The band of the Si-O stretch of O bonded to Hf and Si (mixed with the bend of OH bonded to Hf and Si; one mode per cell) at the reacting site after the step O-H* + HfCl4 → O-HfCl3* + HCl on alpha-quartz SiO2(10-10) carrying 7.6 vicinal silanols per square nanometre (cell covering 1.3 square nanometres) was studied in r2SCAN+rVV10 (remark: not checked against measurements; the product may have lower forms), where its infrared intensity (per cell, field normal to the surface) equals 74 km/mol.
The band of the antisymmetric deformation of CH3 bonded to Ga (mixed with the antisymmetric deformation of CH3 bonded to Si; 4 modes per cell) at the reacting site after the step Ga(CH3)3(g) → Ga(CH3)2* + CH3* (at two bonded surface atoms (bare Si and bare Si)) on otherwise H-terminated Si(110) (cell covering 1.3 square nanometres) was studied in rev-vdW-DF2 (remark: not checked against measurements; the product may have lower forms), where its infrared intensity (per cell, field normal to the surface) equals 0.8 km/mol.
The band of the antisymmetric Si-N stretch of NH bonded to two Si (one mode per cell) at the reacting site before the step N-H* + Si(nPr)Cl3 → N-Si(nPr)Cl2* + HCl on β-Si3N4(0001) with surface densities of 6.0 nm⁻² for NH2 and 6.0 nm⁻² for NH (cell covering 1.5 square nanometres) was studied in GGA-PBEsol (remark: not checked against measurements; less sure, as it couples to atoms that were held), where its infrared intensity (per cell, field normal to the surface) equals 2.6 km/mol.
Within rev-vdW-DF2, the band of the Ga-O stretch of OH bonded to Ga (the lower in wavenumber of 2 such; one mode per cell) at the reacting site before the step O-H* + TiCl4 → O-TiCl3* + HCl on amorphous InGaZnO4 with a surface OH density of 6.9 nm⁻² (cell covering 1.2 square nanometres) (remark: not checked against measurements; one small patch, and a learned potential made the glass) is found to have an infrared intensity (per cell, field normal to the surface) of 11 km/mol.
Within r2SCAN+rVV10, the band of the O-H stretch of OH bonded to two Hf (2 modes per cell) at the reacting site before the step O-H* + RuCp2 → O-Ru(C5H5)* + CpH on hydroxylated monoclinic HfO2(-111), with 2.3 terminal OH and 2.3 bridging OH per nm² (1.3 nm² cell) (remark: not checked against measurements) is found to have an infrared intensity (per cell, field normal to the surface) of 15 km/mol.
Within r2SCAN+rVV10, the band of the bend of OH bonded to three Al (the lower in wavenumber of 2 such; 4 modes per cell) at the reacting site before the step O-H* + HfCl4 → O-HfCl3* + HCl on α-Al2O3(1-102) (hydroxylated, terminal OH: 4.1 nm⁻², bridging OH: 4.1 nm⁻²) (cell covering 1.2 square nanometres) (remark: not checked against measurements) is found to have an infrared intensity (per cell, field normal to the surface) of 44 km/mol.
The band of the Mg-N stretch of N bonded to two C and Mg (mixed with the skeletal bend at N bonded to two C and Mg; motion of the slab's own bonds; one mode per cell) at the reacting site after the step SiMe3(NMe2) → SiMe3* + NMe2* on adsorbate-free MgO(100) (cell covering 1.4 square nanometres) was studied in rev-vdW-DF2 (remark: not checked against measurements; the product may have lower forms; less sure, as it couples to atoms that were held), where its infrared intensity (per cell, field normal to the surface) equals 36 km/mol.
Within GGA-PBEsol, the band of the C-H stretch of CH3 bonded to three Mo (the highest in wavenumber of 3 such; one mode per cell) at the reacting site after the step InMe3 → InMe2* + Me* on Mo(110) with no preadsorbed species (cell covering 1.1 square nanometres) (remark: not checked against measurements; the product may have lower forms) is found to have an infrared intensity (per cell, field normal to the surface) of 0.3 km/mol.
Within rev-vdW-DF2, the band of the skeletal bend at N bonded to two C, Ru and Ti (mixed with the Ti-N stretch of N bonded to two C, Ru and Ti; the higher in wavenumber of 2 such; one mode per cell) at the reacting site after the step Ti(NMe2)4 → Ti(NMe2)3* + NMe2* on Ru(0001) with hcp-site O at one-quarter-monolayer coverage in a (2×2) arrangement (cell covering 1.0 square nanometres) (remark: not checked against measurements; the product may have lower forms) is found to have an infrared intensity (per cell, field normal to the surface) of 0.1 km/mol.
Within rev-vdW-DF2, the band of the symmetric C-H stretch of CH2 bonded to C and S (one mode per cell) at the reacting site after the step EtSH → SEt* + H* (EtSH dissociates at a bond to H) on Co(0001) with no preadsorbed species (cell covering 0.8 square nanometres) (remark: not checked against measurements; the product may have lower forms) is found to have an infrared intensity (per cell, field normal to the surface) of 1.6 km/mol.